Crystal & Space group & Case & Functional & Remark & Result \\
\hline
ScTi3C4 & Cmmm, no. 65 & +3% (010) biaxial strain & DFT (LDA) & - & density of states within about 0.2 eV of the Fermi level 0.276 states/eV per atom \\
Cu3Ag3Sn2 & Pm & - & DFT (PBE) & doubtful & density of states within about 0.2 eV of the Fermi level 0.373 states/eV per atom \\
VTaC2 & R-3m, no. 166 & +0.75% uniaxial deformation along [0001] & TPSS & - & density of states within about 0.2 eV of the Fermi level 0.406 states/eV per atom; mean Fermi velocity 4.950 10⁵ m/s; energy relative to the unstrained cell 0.756 meV/atom; uniaxial stress, positive in tension 3.573 GPa \\
NaZn2 & P6/mmm, no. 191 & - & PW91 & - & density of states within about 0.2 eV of the Fermi level 0.348 states/eV per atom \\
ZnGeN2 & P-6m2 & - & r2SCAN+D3(BJ) & - & density of states within about 0.2 eV of the Fermi level 0.336 states/eV per atom; mean Fermi velocity 3.513 10⁵ m/s \\
Ge7C & P-43m, no. 215 & -1.5% (001) biaxial strain & DFT (PBE) & - & density of states within about 0.2 eV of the Fermi level 0.094 states/eV per atom \\
CaHgI3 & R3c & - & WC & - & density of states within about 0.2 eV of the Fermi level 0.470 states/eV per atom \\
technetium dioxide & Fm-3m, no. 225 & - & DFT (PBE) & - & density of states within about 0.2 eV of the Fermi level 1.329 states/eV per atom; mean Fermi velocity 1.682 10⁵ m/s; energy relative to the P21/c structure 336.0 meV/atom \\
Li3SbAs2Cl2 & Fmm2, no. 42 & pressurized to 3 GPa & PW91 & - & density of states within about 0.2 eV of the Fermi level 0.144 states/eV per atom \\
NaAg2 & Fd-3m, no. 227 & pressurized to 2.5 GPa & optB88-vdW & - & density of states within about 0.2 eV of the Fermi level 0.272 states/eV per atom \\
Cu2GePAs & P4mm, no. 99 & - & rSCAN & - & density of states within about 0.2 eV of the Fermi level 0.319 states/eV per atom \\
Ce2CoZrO6 & Fm-3m & - & DFT (PBE) & - & density of states within about 0.2 eV of the Fermi level 1.472 states/eV per atom; spin polarisation near the Fermi level 99.99 %; largest spin moment on one atom 1.137 μB \\
ordered Hf0.5Zr0.5N & P4/nmm, no. 129 & [100]–[001] shear strain: +3.6% & DFT (PBEsol) & - & density of states within about 0.2 eV of the Fermi level 0.298 states/eV per atom; energy relative to the unstrained cell 6.048 meV/atom; shear stress 4.522 GPa \\
rock-salt AgF & Fm-3m & - & DFT (PBE) & doubtful & density of states within about 0.2 eV of the Fermi level 0.149 states/eV per atom \\
GeScSbSe2Te2 & I-4m2, no. 119 & -2.4% uniaxial deformation along [001] & DFT (PBE) & doubtful & density of states within about 0.2 eV of the Fermi level 0.143 states/eV per atom \\
Cu2ZnO3 & Immm, no. 71 & - & DFT (PBE) & - & density of states within about 0.2 eV of the Fermi level 0.616 states/eV per atom \\